DFT results

- T′-La2CuO4 (I4/mmm), start: r²SCAN: spin-polarised G₀W₀@r2SCAN r²SCAN-based G₀W₀ offset of the lowest unoccupied d level above the conduction band edge 0.00 eV
- FeGaRh<sub>2</sub>O<sub>6</sub> (R3, #146), start: r²SCAN: spin-polarised G₀W₀@r2SCAN r²SCAN-based G₀W₀ offset of the lowest unoccupied d level above the conduction band edge 0.00 eV